formula & symmetry & method & result \\
\hline
trigonal InGaSeTe & P3m1, trigonal & PET-OMAD-S+D3(BJ) (machine-learned potential) & formation energy -0.32 eV per atom \\
orthorhombic TaW$_2$MoS$_8$ & Pmm2, orthorhombic & r2SCAN+rVV10 & density of states within about 0.4 eV of the Fermi level 0.246 states/eV per atom \\